Computed values

zinc-blende GaP, arsenic substitutional on gallium, charge -1, spin 1/2, about C3v symmetry, nucleus: P with 3 Ga at 2.32 Å, 3.17 Å from the atom with the most spin by HSE06 (remark: the isotropic part lacks core polarization) → principal ³¹P hyperfine value (smallest in size) 104 MHz, principal ³¹P hyperfine value (middle in size) 104 MHz, principal ³¹P hyperfine value (largest in size) 122 MHz
zinc-blende InP, indium vacancy defect adjacent to a nitrogen substitutional on phosphorus, charge -2, spin 1/2, about Cs symmetry, nucleus: P with 3 In at 2.55 to 2.56 Å, with the most spin by HSE06 (remark: the isotropic part lacks core polarization) → principal ³¹P hyperfine value (smallest in size) 46.0 MHz, principal ³¹P hyperfine value (middle in size) 46.3 MHz, principal ³¹P hyperfine value (largest in size) 770 MHz